With r2SCAN, we obtain for a (001)-oriented surface of tetragonal CuMg7O8 (copper magnesium oxide) (space group P4/mmm, no. 123) (CuMgO2-terminated, with Mg2O2 beneath and, on the other side, Mg2O2-terminated, with Mg2O2 and Mg2O2 beneath) a surface energy γ̄ (mean of top and bottom surfaces) of 1.00 J m⁻² and a half the trace of the mean surface stress tensor (tensile positive) of 4.8 N/m.